formula; space group; system; method; cubic-to-harmonic force ratio in percent at classical thermal displacements; 100 × τ_4ph⁻¹/τ_total⁻¹ for heat-carrying modes; Wigner coherence term as a percentage of total κL
MnCr(PO4)2; P2_1/m; at 600 K; r²SCAN+U; 18; 11; 11
cubic ZnS; -; at 600 K; r²SCAN; 29; 32; 2
Ca4N2S; Cmcm; at 300 K; r²SCAN; 16; 10; 10
manganese vanadium selenide (Mn2VSe4); C2/m; at 300 K; r²SCAN; 21; 8; 8
layered antiperovskite Li7O2Br3; -; at 300 K; r²SCAN; 18; 17; 19
nickel gallium oxide (NiGaO3); P-1; at 300 K; r²SCAN+U; 14; 4; 3
lithium sodalite (Li4Al3Si3O12Cl); -; at 600 K; r²SCAN; 20; 16; 22
barium strontium magnesium telluride (BaSrMgTe3); Pnma; at 300 K; r²SCAN+rVV10; 21; 12; 15
nickel manganese fluoride (NiMnF6); R-3; at 300 K; r²SCAN+U; 17; 9; 3
Bi2Ge3Te6; R3m; at 300 K; r²SCAN+rVV10; 21; 12; 9
barium copper scandium selenide (BaCuScSe3); Cmcm; at 300 K; r²SCAN; 22; 10; 7
Sr2P2TeO9; P-1; at 300 K; r²SCAN; 13; 16; 25
samarium chromium sulfide (SmCrS3); Pnma; at 300 K; r²SCAN; 15; 5; 5
half-Heusler LuNiBi; F-43m; at 600 K; r²SCAN; 21; 12; 2
kagome FeSn; -; at 600 K; r²SCAN; 23; 17; 5
Ba2CrWO6; I4/mmm; at 300 K; r²SCAN+U; 16; 11; 5